Relaxed structures from a DFT study of these cases:
- a 2-atom Mg cluster on Ir(111)
- a single Mg adatom on Ir(111)
- a 3-atom Mg cluster on Ir(111)
- a 4-atom Mg cluster on Ir(111)
- a 5-atom Mg cluster on Ir(111)
- a 6-atom Mg cluster on Ir(111)

They can include metastable forms and reference structures, such as a clean host or a free molecule. Learned potentials proposed many of the starting structures, and made any amorphous part.

A slab (Ir64Mg4), relaxed in r2SCAN+rVV10 with the first 32 atoms held:
68
Lattice="10.8442 0 0 5.4221 9.3913 0 0 0 25.1" pbc="T T F"
Ir 1.356 0.783 2
Ir 4.067 0.783 2
Ir 6.778 0.783 2
Ir 9.489 0.783 2
Ir 2.711 3.13 2
Ir 5.422 3.13 2
Ir 8.133 3.13 2
Ir 10.844 3.13 2
Ir 4.067 5.478 2
Ir 6.778 5.478 2
Ir 9.489 5.478 2
Ir 12.2 5.478 2
Ir 5.422 7.826 2
Ir 8.133 7.826 2
Ir 10.844 7.826 2
Ir 13.555 7.826 2
Ir 2.711 1.565 4.214
Ir 5.422 1.565 4.214
Ir 8.133 1.565 4.214
Ir 10.844 1.565 4.214
Ir 4.067 3.913 4.214
Ir 6.778 3.913 4.214
Ir 9.489 3.913 4.214
Ir 12.2 3.913 4.214
Ir 5.422 6.261 4.214
Ir 8.133 6.261 4.214
Ir 10.844 6.261 4.214
Ir 13.555 6.261 4.214
Ir 6.778 8.609 4.214
Ir 9.489 8.609 4.214
Ir 12.2 8.609 4.214
Ir 14.911 8.609 4.214
Ir 1.362 2.342 6.372
Ir 4.065 2.339 6.394
Ir 6.768 2.343 6.372
Ir 9.487 2.356 6.401
Ir 5.427 4.692 6.399
Ir 8.14 4.696 6.408
Ir 10.834 4.695 6.407
Ir 13.546 4.691 6.399
Ir 6.786 7.041 6.395
Ir 9.488 7.049 6.428
Ir 12.19 7.04 6.395
Ir 14.91 7.047 6.4
Ir 8.143 9.385 6.421
Ir 10.832 9.386 6.421
Ir 13.556 9.39 6.391
Ir 16.264 9.39 6.391
Ir 1.31 0.807 8.573
Ir 4.066 0.828 8.627
Ir 6.823 0.807 8.572
Ir 9.488 0.773 8.576
Ir 2.71 3.144 8.566
Ir 5.424 3.144 8.567
Ir 8.094 3.113 8.579
Ir 10.882 3.112 8.579
Ir 4.067 5.479 8.564
Ir 6.755 5.48 8.575
Ir 9.489 5.457 8.639
Ir 12.223 5.48 8.574
Ir 5.411 7.824 8.571
Ir 8.098 7.811 8.631
Ir 10.88 7.81 8.63
Ir 13.568 7.824 8.57
Mg 2.539 0.13 10.732
Mg 5.595 0.129 10.732
Mg 9.487 3.745 10.683
Mg 9.487 6.926 10.79

A slab (Ir64Mg4, net moment 1.2 μB), relaxed in r2SCAN+rVV10 with the first 32 atoms held:
68
Lattice="10.8442 0 0 5.4221 9.3913 0 0 0 25.1" pbc="T T F"
Ir 1.356 0.783 2
Ir 4.067 0.783 2
Ir 6.778 0.783 2
Ir 9.489 0.783 2
Ir 2.711 3.13 2
Ir 5.422 3.13 2
Ir 8.133 3.13 2
Ir 10.844 3.13 2
Ir 4.067 5.478 2
Ir 6.778 5.478 2
Ir 9.489 5.478 2
Ir 12.2 5.478 2
Ir 5.422 7.826 2
Ir 8.133 7.826 2
Ir 10.844 7.826 2
Ir 13.555 7.826 2
Ir 2.711 1.565 4.214
Ir 5.422 1.565 4.214
Ir 8.133 1.565 4.214
Ir 10.844 1.565 4.214
Ir 4.067 3.913 4.214
Ir 6.778 3.913 4.214
Ir 9.489 3.913 4.214
Ir 12.2 3.913 4.214
Ir 5.422 6.261 4.214
Ir 8.133 6.261 4.214
Ir 10.844 6.261 4.214
Ir 13.555 6.261 4.214
Ir 6.778 8.609 4.214
Ir 9.489 8.609 4.214
Ir 12.2 8.609 4.214
Ir 14.911 8.609 4.214
Ir 2.699 0.008 6.406
Ir 5.423 0.005 6.402
Ir 8.146 0.008 6.406
Ir 10.845 0.013 6.422
Ir 4.064 2.343 6.386
Ir 6.781 2.343 6.386
Ir 9.5 2.342 6.422
Ir 12.189 2.342 6.422
Ir 5.423 4.696 6.386
Ir 8.14 4.696 6.386
Ir 10.845 4.681 6.406
Ir 13.55 4.696 6.386
Ir 6.782 7.049 6.386
Ir 9.486 7.042 6.402
Ir 12.205 7.041 6.402
Ir 14.908 7.048 6.386
Ir 1.39 0.763 8.644
Ir 4.081 0.779 8.573
Ir 6.763 0.779 8.572
Ir 9.454 0.763 8.644
Ir 5.422 3.129 8.559
Ir 2.766 3.162 8.563
Ir 8.078 3.162 8.562
Ir 10.845 3.17 8.644
Ir 4.065 5.479 8.559
Ir 6.779 5.479 8.559
Ir 9.484 5.492 8.573
Ir 12.204 5.492 8.573
Ir 5.422 7.763 8.562
Ir 8.143 7.816 8.573
Ir 10.844 7.826 8.569
Ir 13.545 7.815 8.572
Mg 1.624 2.502 10.745
Mg 9.22 2.504 10.745
Mg 5.423 9.081 10.745
Mg 10.841 1.563 13.122

A slab (Ir64Mg4), relaxed in RPBE with the first 32 atoms held:
68
Lattice="10.9924 0 0 5.4962 9.5197 0 0 0 25.4431" pbc="T T F"
Ir 1.375 0.794 2.027
Ir 4.122 0.794 2.027
Ir 6.871 0.794 2.027
Ir 9.619 0.794 2.027
Ir 2.748 3.173 2.027
Ir 5.496 3.173 2.027
Ir 8.244 3.173 2.027
Ir 10.992 3.173 2.027
Ir 4.122 5.553 2.027
Ir 6.871 5.553 2.027
Ir 9.619 5.553 2.027
Ir 12.367 5.553 2.027
Ir 5.496 7.933 2.027
Ir 8.244 7.933 2.027
Ir 10.992 7.933 2.027
Ir 13.74 7.933 2.027
Ir 2.748 1.586 4.272
Ir 5.496 1.586 4.272
Ir 8.244 1.586 4.272
Ir 10.992 1.586 4.272
Ir 4.122 3.966 4.272
Ir 6.871 3.966 4.272
Ir 9.619 3.966 4.272
Ir 12.367 3.966 4.272
Ir 5.496 6.347 4.272
Ir 8.244 6.347 4.272
Ir 10.992 6.347 4.272
Ir 13.74 6.347 4.272
Ir 6.871 8.727 4.272
Ir 9.619 8.727 4.272
Ir 12.367 8.727 4.272
Ir 15.115 8.727 4.272
Ir 2.743 0 6.471
Ir 5.498 0.001 6.472
Ir 1.376 2.381 6.483
Ir 4.125 2.391 6.471
Ir 6.87 2.386 6.477
Ir 9.62 2.381 6.491
Ir 2.748 4.76 6.492
Ir 5.49 4.775 6.518
Ir 8.239 4.763 6.48
Ir 10.995 4.761 6.483
Ir 4.132 7.127 6.518
Ir 6.858 7.133 6.508
Ir 9.616 7.135 6.471
Ir 12.377 7.136 6.471
Ir 5.497 9.513 6.48
Ir 13.746 9.517 6.477
Ir 1.375 0.796 8.685
Ir 4.128 0.79 8.672
Ir 6.869 0.792 8.677
Ir 9.615 0.808 8.686
Ir 2.749 3.105 8.698
Ir 5.501 3.116 8.706
Ir 8.255 3.163 8.686
Ir 10.985 3.169 8.693
Ir 6.909 5.533 8.749
Ir 9.622 5.553 8.685
Ir 12.308 5.588 8.698
Ir 10.993 7.94 8.671
Ir 5.498 7.977 8.749
Ir 8.304 7.967 8.682
Ir 13.693 7.966 8.706
Ir 4.099 5.54 8.757
Mg 5.607 4.589 10.924
Mg 13.416 4.573 10.864
Mg 7.102 7.273 10.881
Mg 15.022 7.321 10.924

A slab (Ir64Mg4), relaxed in PBEsol with the first 32 atoms held:
68
Lattice="10.834 0 0 5.417 9.3825 0 0 0 25.0764" pbc="T T F"
Ir 1.355 0.782 1.998
Ir 4.063 0.782 1.998
Ir 6.772 0.782 1.998
Ir 9.48 0.782 1.998
Ir 2.708 3.127 1.998
Ir 5.417 3.127 1.998
Ir 8.125 3.127 1.998
Ir 10.834 3.127 1.998
Ir 4.063 5.473 1.998
Ir 6.772 5.473 1.998
Ir 9.48 5.473 1.998
Ir 12.188 5.473 1.998
Ir 5.417 7.819 1.998
Ir 8.125 7.819 1.998
Ir 10.834 7.819 1.998
Ir 13.542 7.819 1.998
Ir 2.708 1.564 4.21
Ir 5.417 1.564 4.21
Ir 8.125 1.564 4.21
Ir 10.834 1.564 4.21
Ir 4.063 3.909 4.21
Ir 6.772 3.909 4.21
Ir 9.48 3.909 4.21
Ir 12.189 3.909 4.21
Ir 5.417 6.255 4.21
Ir 8.125 6.255 4.21
Ir 10.834 6.255 4.21
Ir 13.542 6.255 4.21
Ir 6.772 8.601 4.21
Ir 9.48 8.601 4.21
Ir 12.188 8.601 4.21
Ir 14.897 8.601 4.21
Ir 2.703 0.002 6.382
Ir 5.419 0.001 6.385
Ir 1.355 2.347 6.394
Ir 9.481 2.346 6.401
Ir 4.065 2.355 6.381
Ir 6.772 2.351 6.389
Ir 2.709 4.691 6.403
Ir 5.411 4.704 6.425
Ir 8.121 4.694 6.393
Ir 10.835 4.691 6.394
Ir 4.071 7.025 6.425
Ir 6.761 7.031 6.414
Ir 9.479 7.032 6.382
Ir 12.197 7.034 6.381
Ir 5.417 9.377 6.393
Ir 13.548 9.381 6.389
Ir 1.356 0.784 8.565
Ir 4.069 0.779 8.551
Ir 6.77 0.781 8.556
Ir 9.476 0.795 8.566
Ir 2.71 3.064 8.571
Ir 5.421 3.073 8.576
Ir 8.136 3.118 8.566
Ir 10.827 3.123 8.572
Ir 4.041 5.46 8.635
Ir 6.805 5.456 8.619
Ir 9.483 5.473 8.565
Ir 12.134 5.506 8.571
Ir 10.834 7.826 8.551
Ir 13.498 7.849 8.576
Ir 5.419 7.856 8.619
Ir 8.182 7.851 8.553
Mg 13.204 4.496 10.704
Mg 7.01 7.174 10.72
Mg 5.53 4.513 10.761
Mg 14.799 7.225 10.761

A slab (Ir64Mg4), relaxed in RPBE with the first 32 atoms held:
68
Lattice="10.9924 0 0 5.4962 9.5197 0 0 0 25.4431" pbc="T T F"
Ir 1.375 0.794 2.027
Ir 4.122 0.794 2.027
Ir 6.871 0.794 2.027
Ir 9.619 0.794 2.027
Ir 2.748 3.173 2.027
Ir 5.496 3.173 2.027
Ir 8.244 3.173 2.027
Ir 10.992 3.173 2.027
Ir 4.122 5.553 2.027
Ir 6.871 5.553 2.027
Ir 9.619 5.553 2.027
Ir 12.367 5.553 2.027
Ir 5.496 7.933 2.027
Ir 8.244 7.933 2.027
Ir 10.992 7.933 2.027
Ir 13.74 7.933 2.027
Ir 2.748 1.586 4.272
Ir 5.496 1.586 4.272
Ir 8.244 1.586 4.272
Ir 10.992 1.586 4.272
Ir 4.122 3.966 4.272
Ir 6.871 3.966 4.272
Ir 9.619 3.966 4.272
Ir 12.367 3.966 4.272
Ir 5.496 6.347 4.272
Ir 8.244 6.347 4.272
Ir 10.992 6.347 4.272
Ir 13.74 6.347 4.272
Ir 6.871 8.727 4.272
Ir 9.619 8.727 4.272
Ir 12.367 8.727 4.272
Ir 15.115 8.727 4.272
Ir 2.736 0.007 6.488
Ir 5.496 0.005 6.482
Ir 8.256 0.007 6.489
Ir 10.993 0.015 6.514
Ir 4.119 2.376 6.47
Ir 6.874 2.376 6.47
Ir 9.631 2.373 6.514
Ir 12.353 2.372 6.514
Ir 10.992 4.746 6.488
Ir 5.496 4.76 6.47
Ir 8.25 4.759 6.47
Ir 13.735 4.759 6.47
Ir 6.872 7.145 6.47
Ir 9.614 7.137 6.482
Ir 12.37 7.137 6.482
Ir 15.113 7.145 6.47
Ir 4.139 0.789 8.684
Ir 6.854 0.789 8.684
Ir 2.808 3.208 8.679
Ir 5.496 3.171 8.672
Ir 8.185 3.208 8.679
Ir 4.121 5.554 8.672
Ir 6.872 5.554 8.672
Ir 9.614 5.57 8.684
Ir 12.371 5.57 8.684
Ir 5.496 7.864 8.679
Ir 8.257 7.921 8.684
Ir 10.993 7.933 8.678
Ir 13.729 7.921 8.684
Ir 1.419 0.768 8.758
Ir 9.574 0.768 8.758
Ir 10.992 3.224 8.758
Mg 1.635 2.53 10.89
Mg 9.358 2.532 10.89
Mg 5.497 9.218 10.89
Mg 10.991 1.587 13.335

A slab (Ir64Mg4), relaxed in PBEsol with the first 32 atoms held:
68
Lattice="10.834 0 0 5.417 9.3825 0 0 0 25.0764" pbc="T T F"
Ir 1.355 0.782 1.998
Ir 4.063 0.782 1.998
Ir 6.772 0.782 1.998
Ir 9.48 0.782 1.998
Ir 2.708 3.127 1.998
Ir 5.417 3.127 1.998
Ir 8.125 3.127 1.998
Ir 10.834 3.127 1.998
Ir 4.063 5.473 1.998
Ir 6.772 5.473 1.998
Ir 9.48 5.473 1.998
Ir 12.188 5.473 1.998
Ir 5.417 7.819 1.998
Ir 8.125 7.819 1.998
Ir 10.834 7.819 1.998
Ir 13.542 7.819 1.998
Ir 2.708 1.564 4.21
Ir 5.417 1.564 4.21
Ir 8.125 1.564 4.21
Ir 10.834 1.564 4.21
Ir 4.063 3.909 4.21
Ir 6.772 3.909 4.21
Ir 9.48 3.909 4.21
Ir 12.189 3.909 4.21
Ir 5.417 6.255 4.21
Ir 8.125 6.255 4.21
Ir 10.834 6.255 4.21
Ir 13.542 6.255 4.21
Ir 6.772 8.601 4.21
Ir 9.48 8.601 4.21
Ir 12.188 8.601 4.21
Ir 14.897 8.601 4.21
Ir 2.696 0.008 6.401
Ir 5.418 0.005 6.398
Ir 8.139 0.008 6.401
Ir 10.834 0.013 6.417
Ir 4.061 2.341 6.381
Ir 6.774 2.341 6.381
Ir 9.491 2.339 6.417
Ir 12.178 2.34 6.417
Ir 5.418 4.692 6.381
Ir 8.132 4.692 6.381
Ir 10.835 4.677 6.401
Ir 13.537 4.692 6.381
Ir 6.775 7.042 6.381
Ir 9.476 7.035 6.398
Ir 12.193 7.035 6.398
Ir 14.894 7.042 6.381
Ir 5.417 3.126 8.549
Ir 4.061 5.474 8.549
Ir 6.773 5.474 8.549
Ir 1.389 0.762 8.634
Ir 4.077 0.779 8.563
Ir 6.757 0.779 8.562
Ir 9.445 0.762 8.634
Ir 2.764 3.159 8.553
Ir 8.071 3.159 8.552
Ir 10.834 3.167 8.634
Ir 9.475 5.487 8.562
Ir 12.192 5.487 8.562
Ir 5.417 7.756 8.552
Ir 8.135 7.808 8.563
Ir 10.834 7.819 8.559
Ir 13.533 7.808 8.562
Mg 1.622 2.5 10.732
Mg 9.212 2.502 10.732
Mg 5.418 9.072 10.732
Mg 10.831 1.562 13.107

A slab (Ir64Mg5), relaxed in r2SCAN+rVV10 with the first 32 atoms held:
69
Lattice="10.8442 0 0 5.4221 9.3913 0 0 0 25.1" pbc="T T F"
Ir 1.356 0.783 2
Ir 4.067 0.783 2
Ir 6.778 0.783 2
Ir 9.489 0.783 2
Ir 2.711 3.13 2
Ir 5.422 3.13 2
Ir 8.133 3.13 2
Ir 10.844 3.13 2
Ir 4.067 5.478 2
Ir 6.778 5.478 2
Ir 9.489 5.478 2
Ir 12.2 5.478 2
Ir 5.422 7.826 2
Ir 8.133 7.826 2
Ir 10.844 7.826 2
Ir 13.555 7.826 2
Ir 2.711 1.565 4.214
Ir 5.422 1.565 4.214
Ir 8.133 1.565 4.214
Ir 10.844 1.565 4.214
Ir 4.067 3.913 4.214
Ir 6.778 3.913 4.214
Ir 9.489 3.913 4.214
Ir 12.2 3.913 4.214
Ir 5.422 6.261 4.214
Ir 8.133 6.261 4.214
Ir 10.844 6.261 4.214
Ir 13.555 6.261 4.214
Ir 6.778 8.609 4.214
Ir 9.489 8.609 4.214
Ir 12.2 8.609 4.214
Ir 14.911 8.609 4.214
Ir 5.414 0.004 6.38
Ir 8.14 0.004 6.377
Ir 1.354 2.347 6.408
Ir 9.48 2.346 6.399
Ir 4.074 2.354 6.397
Ir 6.775 2.359 6.416
Ir 2.72 4.699 6.397
Ir 5.436 4.704 6.448
Ir 8.125 4.69 6.417
Ir 10.84 4.696 6.398
Ir 4.075 7.036 6.416
Ir 6.768 7.039 6.417
Ir 9.481 7.039 6.381
Ir 12.199 7.034 6.38
Ir 8.131 9.388 6.399
Ir 16.261 9.385 6.399
Ir 6.77 0.722 8.556
Ir 1.36 0.799 8.574
Ir 4.065 0.779 8.568
Ir 9.49 0.783 8.575
Ir 2.7 3.124 8.571
Ir 5.393 3.106 8.646
Ir 8.166 3.101 8.62
Ir 10.86 3.126 8.574
Ir 4.031 5.465 8.646
Ir 9.538 5.504 8.583
Ir 12.196 5.478 8.568
Ir 10.84 7.824 8.553
Ir 13.499 7.849 8.555
Ir 5.413 7.869 8.62
Ir 8.181 7.856 8.584
Ir 6.798 5.49 8.651
Mg 6.818 2.035 10.727
Mg 14.661 7.236 10.727
Mg 5.306 4.629 10.832
Mg 8.432 4.609 10.761
Mg 6.852 7.345 10.761

A slab (Ir64Mg5), relaxed in r2SCAN+rVV10 with the first 32 atoms held:
69
Lattice="10.8442 0 0 5.4221 9.3913 0 0 0 25.1" pbc="T T F"
Ir 1.356 0.783 2
Ir 4.067 0.783 2
Ir 6.778 0.783 2
Ir 9.489 0.783 2
Ir 2.711 3.13 2
Ir 5.422 3.13 2
Ir 8.133 3.13 2
Ir 10.844 3.13 2
Ir 4.067 5.478 2
Ir 6.778 5.478 2
Ir 9.489 5.478 2
Ir 12.2 5.478 2
Ir 5.422 7.826 2
Ir 8.133 7.826 2
Ir 10.844 7.826 2
Ir 13.555 7.826 2
Ir 2.711 1.565 4.214
Ir 5.422 1.565 4.214
Ir 8.133 1.565 4.214
Ir 10.844 1.565 4.214
Ir 4.067 3.913 4.214
Ir 6.778 3.913 4.214
Ir 9.489 3.913 4.214
Ir 12.2 3.913 4.214
Ir 5.422 6.261 4.214
Ir 8.133 6.261 4.214
Ir 10.844 6.261 4.214
Ir 13.555 6.261 4.214
Ir 6.778 8.609 4.214
Ir 9.489 8.609 4.214
Ir 12.2 8.609 4.214
Ir 14.911 8.609 4.214
Ir 10.835 0.002 6.39
Ir 4.07 2.348 6.387
Ir 9.492 2.345 6.401
Ir 6.771 2.357 6.383
Ir 12.193 2.354 6.39
Ir 5.41 4.702 6.406
Ir 8.122 4.696 6.384
Ir 10.849 4.704 6.404
Ir 13.553 4.701 6.41
Ir 6.779 7.039 6.387
Ir 9.498 7.041 6.399
Ir 12.207 7.039 6.437
Ir 14.905 7.042 6.41
Ir 8.141 9.386 6.395
Ir 10.851 9.384 6.399
Ir 13.55 9.382 6.404
Ir 1.358 0.781 8.562
Ir 4.062 0.782 8.571
Ir 6.776 0.83 8.57
Ir 9.499 0.796 8.578
Ir 2.712 3.072 8.57
Ir 5.428 3.127 8.57
Ir 8.13 3.132 8.561
Ir 10.838 3.115 8.578
Ir 4.093 5.463 8.626
Ir 6.783 5.475 8.57
Ir 9.447 5.456 8.57
Ir 12.181 5.461 8.636
Ir 8.131 7.83 8.571
Ir 10.831 7.834 8.632
Ir 5.473 7.854 8.57
Ir 13.56 7.851 8.636
Mg 2.739 4.436 10.759
Mg 10.606 6.152 10.777
Mg 4.304 7.15 10.759
Mg 12.177 8.872 10.778
Mg 12.885 6.649 12.628

A slab (Ir64Mg5), relaxed in RPBE with the first 32 atoms held:
69
Lattice="10.9924 0 0 5.4962 9.5197 0 0 0 25.4431" pbc="T T F"
Ir 1.375 0.794 2.027
Ir 4.122 0.794 2.027
Ir 6.871 0.794 2.027
Ir 9.619 0.794 2.027
Ir 2.748 3.173 2.027
Ir 5.496 3.173 2.027
Ir 8.244 3.173 2.027
Ir 10.992 3.173 2.027
Ir 4.122 5.553 2.027
Ir 6.871 5.553 2.027
Ir 9.619 5.553 2.027
Ir 12.367 5.553 2.027
Ir 5.496 7.933 2.027
Ir 8.244 7.933 2.027
Ir 10.992 7.933 2.027
Ir 13.74 7.933 2.027
Ir 2.748 1.586 4.272
Ir 5.496 1.586 4.272
Ir 8.244 1.586 4.272
Ir 10.992 1.586 4.272
Ir 4.122 3.966 4.272
Ir 6.871 3.966 4.272
Ir 9.619 3.966 4.272
Ir 12.367 3.966 4.272
Ir 5.496 6.347 4.272
Ir 8.244 6.347 4.272
Ir 10.992 6.347 4.272
Ir 13.74 6.347 4.272
Ir 6.871 8.727 4.272
Ir 9.619 8.727 4.272
Ir 12.367 8.727 4.272
Ir 15.115 8.727 4.272
Ir 5.491 0.004 6.466
Ir 8.253 0.005 6.465
Ir 1.376 2.381 6.489
Ir 4.13 2.385 6.481
Ir 6.87 2.391 6.501
Ir 9.613 2.38 6.483
Ir 2.757 4.764 6.481
Ir 5.51 4.768 6.532
Ir 8.237 4.755 6.501
Ir 10.99 4.761 6.482
Ir 4.132 7.134 6.501
Ir 6.862 7.136 6.501
Ir 9.612 7.136 6.47
Ir 12.367 7.133 6.466
Ir 5.493 9.515 6.483
Ir 8.245 9.516 6.482
Ir 6.862 0.734 8.675
Ir 1.378 0.81 8.687
Ir 4.119 0.789 8.682
Ir 9.622 0.795 8.69
Ir 8.28 3.145 8.73
Ir 2.735 3.166 8.684
Ir 11.009 3.168 8.687
Ir 9.669 5.579 8.701
Ir 12.362 5.553 8.682
Ir 10.99 7.931 8.669
Ir 5.49 7.978 8.73
Ir 8.291 7.964 8.701
Ir 13.685 7.956 8.675
Ir 5.465 3.149 8.757
Ir 4.086 5.538 8.757
Ir 6.888 5.563 8.756
Mg 6.91 2.08 10.887
Mg 8.527 4.675 10.921
Mg 14.875 7.325 10.887
Mg 6.938 7.427 10.921
Mg 5.376 4.69 10.997

A slab (Ir64Mg5), relaxed in PBEsol with the first 32 atoms held:
69
Lattice="10.834 0 0 5.417 9.3825 0 0 0 25.0764" pbc="T T F"
Ir 1.355 0.782 1.998
Ir 4.063 0.782 1.998
Ir 6.772 0.782 1.998
Ir 9.48 0.782 1.998
Ir 2.708 3.127 1.998
Ir 5.417 3.127 1.998
Ir 8.125 3.127 1.998
Ir 10.834 3.127 1.998
Ir 4.063 5.473 1.998
Ir 6.772 5.473 1.998
Ir 9.48 5.473 1.998
Ir 12.188 5.473 1.998
Ir 5.417 7.819 1.998
Ir 8.125 7.819 1.998
Ir 10.834 7.819 1.998
Ir 13.542 7.819 1.998
Ir 2.708 1.564 4.21
Ir 5.417 1.564 4.21
Ir 8.125 1.564 4.21
Ir 10.834 1.564 4.21
Ir 4.063 3.909 4.21
Ir 6.772 3.909 4.21
Ir 9.48 3.909 4.21
Ir 12.189 3.909 4.21
Ir 5.417 6.255 4.21
Ir 8.125 6.255 4.21
Ir 10.834 6.255 4.21
Ir 13.542 6.255 4.21
Ir 6.772 8.601 4.21
Ir 9.48 8.601 4.21
Ir 12.188 8.601 4.21
Ir 14.897 8.601 4.21
Ir 5.411 0.003 6.378
Ir 8.134 0.005 6.376
Ir 1.355 2.346 6.399
Ir 9.476 2.345 6.396
Ir 4.069 2.35 6.394
Ir 6.771 2.355 6.408
Ir 2.716 4.695 6.394
Ir 5.429 4.698 6.437
Ir 8.119 4.687 6.41
Ir 10.832 4.691 6.393
Ir 4.071 7.032 6.408
Ir 6.764 7.034 6.41
Ir 9.474 7.034 6.38
Ir 12.188 7.03 6.378
Ir 5.415 9.379 6.396
Ir 8.125 9.381 6.393
Ir 6.763 0.725 8.547
Ir 10.831 7.817 8.549
Ir 13.49 7.84 8.547
Ir 1.358 0.797 8.567
Ir 4.06 0.778 8.562
Ir 9.482 0.783 8.571
Ir 2.696 3.12 8.565
Ir 5.391 3.104 8.626
Ir 8.156 3.101 8.604
Ir 10.849 3.123 8.567
Ir 4.03 5.462 8.626
Ir 6.788 5.483 8.63
Ir 9.528 5.498 8.573
Ir 12.184 5.472 8.562
Ir 8.171 7.848 8.573
Ir 5.41 7.858 8.604
Mg 6.811 2.037 10.729
Mg 14.65 7.226 10.729
Mg 5.295 4.621 10.83
Mg 8.417 4.608 10.761
Mg 6.845 7.33 10.761

A slab (Ir64Mg5), relaxed in RPBE with the first 32 atoms held:
69
Lattice="10.9924 0 0 5.4962 9.5197 0 0 0 25.4431" pbc="T T F"
Ir 1.375 0.794 2.027
Ir 4.122 0.794 2.027
Ir 6.871 0.794 2.027
Ir 9.619 0.794 2.027
Ir 2.748 3.173 2.027
Ir 5.496 3.173 2.027
Ir 8.244 3.173 2.027
Ir 10.992 3.173 2.027
Ir 4.122 5.553 2.027
Ir 6.871 5.553 2.027
Ir 9.619 5.553 2.027
Ir 12.367 5.553 2.027
Ir 5.496 7.933 2.027
Ir 8.244 7.933 2.027
Ir 10.992 7.933 2.027
Ir 13.74 7.933 2.027
Ir 2.748 1.586 4.272
Ir 5.496 1.586 4.272
Ir 8.244 1.586 4.272
Ir 10.992 1.586 4.272
Ir 4.122 3.966 4.272
Ir 6.871 3.966 4.272
Ir 9.619 3.966 4.272
Ir 12.367 3.966 4.272
Ir 5.496 6.347 4.272
Ir 8.244 6.347 4.272
Ir 10.992 6.347 4.272
Ir 13.74 6.347 4.272
Ir 6.871 8.727 4.272
Ir 9.619 8.727 4.272
Ir 12.367 8.727 4.272
Ir 15.115 8.727 4.272
Ir 10.984 0.001 6.476
Ir 4.126 2.381 6.472
Ir 6.865 2.387 6.47
Ir 9.622 2.378 6.484
Ir 12.362 2.387 6.476
Ir 5.485 4.767 6.489
Ir 8.236 4.761 6.469
Ir 10.998 4.768 6.487
Ir 13.74 4.765 6.495
Ir 6.872 7.136 6.472
Ir 9.629 7.138 6.484
Ir 12.373 7.136 6.52
Ir 15.11 7.138 6.495
Ir 8.252 9.515 6.478
Ir 11 9.512 6.484
Ir 13.737 9.512 6.488
Ir 1.377 0.792 8.675
Ir 4.117 0.794 8.683
Ir 6.867 0.841 8.689
Ir 9.629 0.808 8.691
Ir 2.75 3.116 8.688
Ir 5.502 3.17 8.682
Ir 8.241 3.175 8.673
Ir 10.985 3.157 8.69
Ir 4.152 5.536 8.743
Ir 6.876 5.55 8.682
Ir 9.576 5.533 8.689
Ir 12.345 5.534 8.739
Ir 8.241 7.938 8.683
Ir 10.974 7.943 8.748
Ir 5.547 7.96 8.688
Ir 13.747 7.961 8.739
Mg 2.744 4.537 10.918
Mg 10.806 6.224 10.936
Mg 4.316 7.254 10.918
Mg 12.377 8.948 10.936
Mg 13.065 6.739 12.886

A slab (Ir64Mg5), relaxed in PBEsol with the first 32 atoms held:
69
Lattice="10.834 0 0 5.417 9.3825 0 0 0 25.0764" pbc="T T F"
Ir 1.355 0.782 1.998
Ir 4.063 0.782 1.998
Ir 6.772 0.782 1.998
Ir 9.48 0.782 1.998
Ir 2.708 3.127 1.998
Ir 5.417 3.127 1.998
Ir 8.125 3.127 1.998
Ir 10.834 3.127 1.998
Ir 4.063 5.473 1.998
Ir 6.772 5.473 1.998
Ir 9.48 5.473 1.998
Ir 12.188 5.473 1.998
Ir 5.417 7.819 1.998
Ir 8.125 7.819 1.998
Ir 10.834 7.819 1.998
Ir 13.542 7.819 1.998
Ir 2.708 1.564 4.21
Ir 5.417 1.564 4.21
Ir 8.125 1.564 4.21
Ir 10.834 1.564 4.21
Ir 4.063 3.909 4.21
Ir 6.772 3.909 4.21
Ir 9.48 3.909 4.21
Ir 12.189 3.909 4.21
Ir 5.417 6.255 4.21
Ir 8.125 6.255 4.21
Ir 10.834 6.255 4.21
Ir 13.542 6.255 4.21
Ir 6.772 8.601 4.21
Ir 9.48 8.601 4.21
Ir 12.188 8.601 4.21
Ir 14.897 8.601 4.21
Ir 10.826 0.002 6.387
Ir 4.067 2.346 6.385
Ir 9.483 2.344 6.396
Ir 6.766 2.353 6.38
Ir 12.182 2.352 6.387
Ir 5.406 4.698 6.401
Ir 8.116 4.692 6.38
Ir 10.839 4.698 6.399
Ir 13.541 4.696 6.404
Ir 6.773 7.033 6.385
Ir 9.489 7.035 6.394
Ir 12.195 7.033 6.429
Ir 14.892 7.036 6.404
Ir 8.133 9.379 6.392
Ir 10.84 9.376 6.395
Ir 13.54 9.375 6.4
Ir 1.356 0.781 8.555
Ir 4.058 0.782 8.564
Ir 6.77 0.829 8.56
Ir 9.49 0.795 8.57
Ir 2.709 3.071 8.559
Ir 5.423 3.125 8.562
Ir 8.122 3.13 8.553
Ir 10.828 3.112 8.57
Ir 4.089 5.458 8.612
Ir 6.777 5.469 8.562
Ir 9.439 5.451 8.56
Ir 12.171 5.458 8.619
Ir 5.466 7.846 8.559
Ir 8.123 7.823 8.564
Ir 10.819 7.828 8.616
Ir 13.547 7.842 8.619
Mg 2.732 4.44 10.757
Mg 10.607 6.145 10.774
Mg 4.292 7.143 10.757
Mg 12.171 8.852 10.774
Mg 12.874 6.641 12.634
